Calculated properties

At the HSE06+D3(BJ) level, a neutral S-on-Te antisite (S(Te)) in HfZrS3Te [P2/m, #10] (24-atom cell, μi = μi(pure element)) (remark: doubtful: it includes the strain energy of another functional's geometry) shows a formation enthalpy of -1.30 eV. According to HSE, a neutral As vacancy in Mg4Rh7As6 [Im-3m] (34-atom cell, from the pure elements) (remark: doubtful: it includes the strain energy of another functional's geometry) has a formation enthalpy of 2.26 eV. According to r²SCAN, Fe incorporated on the Rh sublattice (Fe(Rh)) in Heusler LiRhGa2 (1 of 8 replaced) has a mean density of states in a window of roughly ±0.4 eV centred on EF of 0.363 states/eV per atom, a spin polarisation in the vicinity of the Fermi level of -4.90 % and a maximum spin magnetic moment on a single atom of 2.385 μB. According to TM, the (100) face of MoAl4 [I4/m, #87] (film thickness 13.1 Å) has an electron work function of 4.60 eV. According to HSE, BiSb3Se6 [P2_1/m, #11] has a heat of formation of -0.28 eV atom⁻¹. At the r2SCANh level, S incorporated on the O sublattice (S(O)) in Ba2OsBiO6 [R-3, #148] (1 of 18 replaced) (remark: not the ground state) shows a calculated widest band gap in the vicinity of the Fermi level of 1.816 eV, a calculated occupied-unoccupied gap of 1.816 eV, a net spin magnetic moment per cell of 9 μB and a maximum spin magnetic moment on a single atom of 1.644 μB. At the r²SCAN level, the (100) face of Sc5SiSe4 [I4/m, #87] (film thickness 17.1 Å) shows a mean density of states in a window of roughly ±0.2 eV centred on EF of 0.457 states/eV per atom. At the HSE level, Si incorporated on the C sublattice (Si(C)) (next to 3 Ta and 3 Ti) in Ti2TaAlC2 [P-3m1, #164] (1 of 16 replaced) shows a mean density of states in a window of roughly ±0.4 eV centred on EF of 0.263 states/eV per atom. According to HSE06+D3(BJ), a two-dimensional (2D) nanosheet of tin ditelluride [R-3m, #166] (layer count 2) has a mean density of states in a window of roughly ±0.2 eV centred on EF of 0.340 states/eV per atom. According to GGA-PBEsol, the (110) face of TiRuIrAl [F-43m, #216] (film thickness 6.4 Å) has a calculated electronic band gap of 0.00 eV. According to HSE, a neutral Sr-site vacancy (V(Sr)) in SrZnSbF [P4/nmm, #129] (simulation box of 32 atoms) (remark: doubtful: the run may have ended in a false, metastable or unconverged electronic or spin state) has a calculated widest band gap in the vicinity of the Fermi level of 0.338 eV and a calculated occupied-unoccupied gap of 0.000 eV. According to GGA-PBEsol, Ir3Rh3Pt [R-3, #148] has a V/N of 13.9 Å^3/atom. At the r²SCAN level, the (101) face of Hf5PtZn4 [P4/mmm, #123] (film thickness 12.9 Å) shows an avg. NN distance rNN of 2.769 Å, a vertical distance between the film's topmost and bottommost nuclei of 12.36 Å and a closest atom–atom distance of 2.657 Å. At the PET-OMAD-S (machine-learned potential) level, Cs2AuCuSe2 [C2/m] (remark: without LO-TO splitting) shows a highest optical phonon frequency at Γ of 308 cm-1. According to mBEEF, the (11-20) face of CaAg2Se2 [P-3m1, #164] (film thickness 4.3 Å) has an electron affinity of 3.52 eV. According to HISS, a sheet of Cu2SnBr6 has an electron affinity of 5.24 eV.